Calculated properties

At the PBEsol level, a substitutional sodium impurity at the lutetium site (site 2 of 2) in X1-Lu2SiO5 (substituted fraction x = 1/8) (remark: doubtful: the cell isn't fully relaxed) shows a ΔE_sub of 8.99 eV.